{"compound": "Al(N(CH3)2)3I(a) → Al(N(CH3)2)2I(a) + N(CH3)2(a) on Al-terminated D0_23-type ZrAl3(110)", "method": "optB88-vdW//rev-vdW-DF2", "remark": "the same calculation in rev-vdW-DF2 missed its lab check", "activation barrier from the adsorbed reactant [eV]": 0.41}
{"compound": "formation of BHN(C(CH3)(NCH(CH3)2))(CH(CH3)2)* and H* from BH2N(C(CH3)(NCH(CH3)2))(CH(CH3)2)* on the (111) surface of copper", "method": "rev-vdW-DF2", "remark": "this method missed its lab check; a lower, chelated state may have been missed", "activation barrier from the adsorbed reactant [eV]": 0.64}
{"compound": "decomposition of surface-bound CH3CH(CH3)OH to surface-bound CH3CH(CH3)O and H on Mo(110) with 8.0 coadsorbed Cl atoms per nm²", "system": "1.12 nm² cell", "method": "r2SCAN+rVV10//rev-vdW-DF2", "remark": "the same calculation in rev-vdW-DF2 missed its lab check on clean surfaces' barriers; the layer rearranges into a higher form than its reference, and a lower one may exist", "activation barrier from the adsorbed reactant [eV]": 0.60}
{"compound": "SiH2I2* dissociating to SiHI2* and H* on δ-Ni2Si(100) (b < a < c), Ni-terminated and precovered with 22.9 Ni/nm²", "system": "1.05 nm² cell", "method": "rev-vdW-DF2", "remark": "this method missed its lab check on clean surfaces' barriers; it may split as it lands; the saddle is mainly another motion than the bond's breaking; further bonds break past the saddle", "activation barrier from the adsorbed reactant [eV]": 0.05}